First-principles data

Al2Ga2Lu3O12Sc (R3)
functional: r²SCAN
energy of formation: -3.23 eV per atom

SeTeW (P-3m1)
functional: LDA
computed band gap: 0.15 eV

Ag2Mg (C2/m), V(Mg)^× center, 36-atom cell, Ag-rich
functional: AM05
remark: doubtful: it includes the strain energy of another functional's geometry
defect formation energy: 1.25 eV

Mo3Ni (Pm-3m)
functional: SevenNet-0 (machine-learned potential)
volume: 14.7 Å³ per atom

CoNiSi2V2 (P-4m2), Nb(V) center, 1 in 8
functional: r²SCAN
remark: doubtful
density of states within about 0.4 eV of the Fermi level: 0.493 states/eV per atom
spin polarisation near the Fermi level: 75.99 %

SrGeTeS6 (P312), (11-20) surface, 6.3 Å film
functional: PBE
remark: doubtful: the cells may differ in a second way, such as a distortion that only some of them made, so their differences needn't come from the stated change
ionization potential: 6.37 eV

GaNi2Sb (Pmn21), (100) surface plane, 5.5 Å film
functional: PBEsol
density of states within about 0.2 eV of the Fermi level: 0.648 states/eV per atom

wurtzite AlN (P63mc), (10-10) surface, 13.5 Å film
functional: PBE0@PBE
computed smallest direct gap: 4.833 eV
observed: bulk AlN (P63mc): band gap = 6.0 eV (direct)